Calculated properties

When hexagonal Cs2S2O6 [P6_3mc] is calculated with r2SCAN (remark: signs depend on the cell's orientation), the purely electronic Pockels coefficient r13 is -0.15 pm/V, the purely electronic Pockels coefficient r51 is -0.14 pm/V and the purely electronic Pockels coefficient r33 is -0.02 pm/V.

When CuMnIn2Se4 [I-42m] is calculated with r²SCAN+rVV10 (remark: has imaginary modes; without LO-TO splitting), the highest phonon wavenumber at q = 0 (without LO–TO splitting) is 209 cm-1.

We ran r2SCAN on α-Dy2S3 (T/K = 300) and found that its cubic-to-harmonic force ratio in percent at classical thermal displacements is 15, its percentage contribution of four-phonon processes to the scattering of heat-carrying phonons is 7 and its Wigner coherence term as a percentage of total κL is 9.

We ran r2SCAN on monoclinic GaV3O9 [C2/c] and found that its nearest-neighbour bond length d(V–O) is 1.66 Å and its nearest-neighbour bond length d(Ga–O) is 1.94 Å.

When rhombohedral perovskite LaCrO3 (T/K = 600) is calculated with r²SCAN+U, the cubic-to-harmonic force ratio in percent at classical thermal displacements is 19, the percentage contribution of four-phonon processes to the scattering of heat-carrying phonons is 26 and the Wigner coherence term as a percentage of total κL is 27.

We ran r2SCAN on rhombohedral Ba7Zr(BO3)6 [R-3] (T/K = 300) and found that its a-axis lattice thermal conductivity of a single 100 nm grain is 0.85 W/mK, its lattice thermal conductivity along the b axis within a single 100 nm grain is 0.85 W/mK and its c-axis κph within one 100 nm crystallite is 1.0 W/mK.

When wolframite-type ScTaO4 [P2/c] is calculated with r2SCAN, the Sc-projected ⟨ωph⟩ is 272 cm-1, the Ta-projected ⟨ωph⟩ is 179 cm-1 and the O-projected ⟨ωph⟩ is 457 cm-1.

When AgCuCdSiTe4 [I-4] is calculated with r²SCAN+SOC (remark: The undoped crystal's own electrons and holes change the coefficient by 10 μV/K or more up to 10¹⁸ per cm³ at 600 K and up to 10¹⁹ at 900 K, and the second set's often at heavier doping and lower temperature too. Those values, of which some even have their sign reversed, hang on the gap, and on giving electrons and holes the same relaxation time. r2SCAN usually makes a gap too narrow. HSE06 gives these bands a gap of 0.96 eV), the 300 K conductivity-to-relaxation-time ratio (undoped) is 5.8e-05 ×10¹⁸ per Ω m s, the 600 K conductivity-to-relaxation-time ratio (undoped) is 0.023 ×10¹⁸ per Ω m s and the 900 K conductivity-to-relaxation-time ratio (undoped) is 0.23 ×10¹⁸ per Ω m s.